DFT results

formula & space group & system & theory & remark & energy of formation [eV] \\
\hline
orthorhombic ordered Sc0.5Al0.5N & No. 26 & neutral N vacancy (V_N), site 2a at 0 0.18 0.56, N-rich & r²SCAN & - & 4.62 \\
pyrite-type PtSb2 & No. 205 & neutral Pt vacancy (V_Pt), Pt-rich & r²SCAN & - & 3.79 \\
full-Heusler Ni2ZrSn & - & neutral Zr vacancy (V_Zr), Zr-rich & r²SCAN & - & 1.79 \\
tetragonal Al8 Cu4 U1 & No. 139 & neutral Cu vacancy (V_Cu), Cu-rich & r²SCAN & - & 1.07 \\
tetragonal Co1 Ga5 Tm1 & No. 123 & neutral Co vacancy (V_Co), Co-rich & r²SCAN & - & 1.55 \\
RuAl6 & Cmcm & neutral Ru vacancy, Ru-rich & r²SCAN & - & 3.94 \\
cubic Al1 Pd1 & No. 198 & neutral Pd vacancy (V_Pd), Pd-rich & r²SCAN & - & 2.41 \\
AlB2-type ScB2 & - & neutral B vacancy (V_B), B-rich & r²SCAN & - & 3.45 \\
rhombohedral Al1 Ga1 O3 & No. 155 & neutral O vacancy (V_O), site 9e at 0.71 0 0.5, O-rich & r²SCAN & - & 5.47 \\
β-Sr2SiO4 & P21/c & neutral Sr vacancy, site 4e at 0.31 0.16 0.08, Sr-rich & r²SCAN & - & 9.15 \\
hexagonal Bi2 Cu1 Zr6 & No. 189 & neutral Zr vacancy (V_Zr), site 3f at 0.4 0 0, Zr-rich & r²SCAN & - & 2.46 \\
TiCuSi & Pnma & neutral Si vacancy, Si-rich & r²SCAN & - & 2.98 \\
rhombohedral Bi1 La6 O12 & No. 148 & neutral Bi vacancy (V_Bi), Bi-rich & r²SCAN & - & 6.56 \\
rhombohedral B3 Ba3 In1 O9 & No. 148 & neutral In vacancy (V_In), site 3b at 0 0 0.5, In-rich & r²SCAN & - & 8.34 \\
orthorhombic As1 S1 Y1 & No. 62 & neutral As vacancy (V_As), As-rich & r²SCAN & - & 1.14 \\
orthorhombic N2 Sc2 Zr1 & No. 71 & neutral Zr vacancy (V_Zr), Zr-rich & r²SCAN & - & 3.62 \\
Sr6YMn(BO3)6 & P-1 & neutral Mn vacancy, Mn-rich & r2SCAN+U & - & 5.70 \\
monoclinic Ba1 Zn2 & No. 15 & neutral Zn vacancy (V_Zn), Zn-rich & r²SCAN & - & 0.63 \\
tetragonal Ba3 S5 Ti1 & No. 140 & neutral Ba vacancy (V_Ba), site 8h at 0.16 0.66 0, Ba-rich & r2SCAN+rVV10 & - & 6.61 \\
monoclinic Ba2 Ca1 Se4 Sn1 & No. 10 & neutral Se vacancy (V_Se), site 2n at 0.27 0.5 0.25, Se-rich & r2SCAN+rVV10 & - & 3.75 \\
monoclinic Co1 P1 Zr2 & No. 11 & neutral P vacancy (V_P), P-rich & r²SCAN & - & 4.44 \\
monoclinic Ba1 Ir1 O3 & No. 15 & neutral Ir vacancy (V_Ir), site 8f at 0.01 0.34 0.15, Ir-rich & r²SCAN & - & 0.10 \\
zinc blende GaSb & No. 216 & neutral Sb vacancy (V_Sb), Sb-rich & r2SCAN+rVV10 & ends as Ga on Sb's site beside a vacancy of Ga & 2.72 \\
Y3Ru4Si12 & Cmce & neutral Ru vacancy, site 8f at 0 0.13 0.63, Ru-rich & r²SCAN & - & 3.26 \\